Crystal & Space group & System & Method & Remark & Result \\
\hline
OH on α-cristobalite SiO2 (101) with 4.9 CH3 groups bonded to Si per square nanometre & - & coverage 0.61 per nm², reacted: its O on 1 Si, CH3 came loose from the slab, and in the surface 1 Si-C bond opened & RPBE-D3//r2SCAN+rVV10 & not checked against measurements; other products may be lower & reactive chemisorption energy, gas-phase reference (negative = exothermic) -1.88 eV \\
elementary step Co(CO)3* → Co(CO)2* + CO* on CoAl(110) with mixed Al/Co termination & - & - & harmonic transition-state theory on optB88-vdW//rev-vdW-DF2 & the same calculation in rev-vdW-DF2 missed its lab check on barriers; an earlier saddle may be higher & log10 of the forward rate coefficient in s⁻¹ at 200 °C 9.5; log10 of the forward rate coefficient in s⁻¹ at 300 °C 10.2; log10 of the forward rate coefficient in s⁻¹ at 400 °C 10.6; log10 of the site-normalized backward rate constant in s⁻¹ at unit coverages, 300 °C 5.1 \\
silver–cesium neutral-atom pair in isolation & - & lowest electronic state found, relative to the separate atoms & scalar-relativistic Hartree-Fock & not checked against measurements & potential energy of interaction with the atoms 0.35 Å apart 9415.7 eV; potential energy of interaction with the atoms 0.4 Å apart 6564.0 eV; potential energy of interaction with the atoms 0.45 Å apart 4761.7 eV; potential energy of interaction with the atoms 0.5 Å apart 3532.9 eV; potential energy of interaction with the atoms 0.6 Å apart 2000.8 eV; potential energy of interaction with the atoms 0.7 Å apart 1172.3 eV \\
zinc-blende GaSb & F-43m & W on Ga's site & HSE06 & an unsure finite-size correction & full width at half maximum of the emission band at 300 K for electron capture at charge +1 0.20 eV \\
gas-phase dissociative ionization e⁻ + HfBr(NMe2) → Hf(NMe2) + Br⁺ + 2 e⁻ & - & - & ωB97M-V//ωB97X-D3(BJ) & not checked against measurements; includes a large, rough spin-orbit shift; the spin-orbit correction may lower a closed shell slightly too much & thermodynamic threshold energy at 0 K 16.17 eV \\
Si2Cl6 adsorbed on Si(100)-(2×1), with one F on each dimer atom & - & coverage 0.85 per nm², intact & r2SCAN+rVV10 & - & shortest non-bonded adsorbate Si to surface F distance 3.03 Å; largest change in d(Si–Si) from the free to the adsorbed molecule 0.032 Å; largest-magnitude change in Si-Cl bond length on adsorption (signed) 0.012 Å \\
monoclinic (P21/c) ZrO2 with Gd on 12.5% and Ge on 6.25% of cation sites and compensating vacancies on 3.12% of O sites & - & stress-free, one quasi-random Zr26Gd4Ge2O62 cell & GGA-PBEsol & not checked against measurements & shortest axis of the pseudocubic unit cell 5.158 Å; intermediate pseudocubic lattice constant 5.193 Å; longest pseudocubic lattice parameter 5.364 Å \\
molybdenum & Im-3m & self-supporting film (orientation (110), thickness 0.45 nm), 2 atomic layers & RPBE on rescaled r2SCAN geometries & this method missed its lab check on elements' work functions & WF 4.25 eV \\
gaseous Hf(tBu)Cl3⁺ & - & doublet, cation of: (tert-butyl)trichlorohafnium & ωB97X-D3(BJ) & - & distance from central Hf to ligand C 2.368 Å; minimum center–ligand bond length r(Hf–Cl) 2.285 Å; max. central atom-ligand distance d(Hf-Cl) 2.296 Å; smallest C–Hf–Cl bond angle 103 deg; largest C–Hf–Cl bond angle 118 deg; Cl-Hf-Cl bond angle (min.) 109 deg \\
CH2NH adsorbed on the N-terminated (10-11) surface of ε-TaN & - & - & optB88-vdW//rev-vdW-DF2 & the same calculation in rev-vdW-DF2 missed its lab check & Ead (negative = bound) -3.31 eV; formation energy E_f with respect to gaseous CH4, NH3 and H2 -0.97 eV \\
coherently strained In0.5Ga0.5As on InP(001) & - & Ga atom (bonded to 4 As at 2.49 Å; 8.1 Å into the In0.5Ga0.5As from the interface) in a stack & PBEsol ΔSCF on HSE06 geometries & atoms' shifts narrowly missed their lab check; one small model of the interface; the alloy is an ordered stand-in & core-level shift (CLS) of Ga 2p from its mean binding energy at interior sites of the In0.5Ga0.5As 0.01 eV; initial-state ΔBE(Ga 2p) vs. mean line in the In0.5Ga0.5As interior 0.01 eV; screening contribution to the Ga 2p binding energy shift relative to the average in the In0.5Ga0.5As interior 0.00 eV \\
the aqueous cleavage of the Si-Ge bond of SiHF2-GeH3 (a cluster model of SiGe) by F⁻ & - & 3 further explicit waters, etchant at 1 mol/L, associative path & PBE0-D3(BJ)/SMD//B3LYP-D4 & this method missed its lab check & free energy of the pre-reaction complex with respect to the isolated reactants at 25 °C 45.3 kJ/mol; relative free energy ΔG of the adduct IM1 at 25 °C (separated reactants taken as zero) -8.5 kJ/mol; free energy of intermediate 2 (an adduct) with respect to the isolated reactants at 25 °C 27.2 kJ/mol; G(TS3, Si-Ge breaking) − ΣG(isolated reactants) at 25 °C 39.5 kJ/mol; free-energy change for forming the third intermediate (cleaved bond, new group at the reaction centre) from the separated reactants at 25 °C 14.6 kJ/mol; Gibbs free energy of the product complex relative to the separated reactants at 25 °C -96.7 kJ/mol \\